cubic AlCo (space group Pm-3m, cubic), unsupported nanowire of diameter 0.46 nm with its axis along [110], made, 6 atoms per repeat, as Al3Co3; r2SCAN on rescaled PBEsol geometries (remark: not checked against measurements; partly reconstructed from the ideal cut); E − E_bulk per atom at 0 K 1.633 eV per atom; excess energy per unit nominal surface area at 0 K 2.70 J/m2
tetragonal Al2Cu (space group I4/mcm, tetragonal), free-standing (110) slab, 1.41 nm thick,, 13 atomic layers, both faces Al-terminated and cut 1.35 Å above the next Al layer; PBEsol on rescaled r2SCAN geometries (remark: not checked against measurements); excess energy with respect to bulk at 0 K with metallic aluminum as the reference for surplus atoms 0.150 eV per atom; 0 K surface excess energy per nominal area with a metallic Al reservoir for off-stoichiometric atoms 1.18 J/m2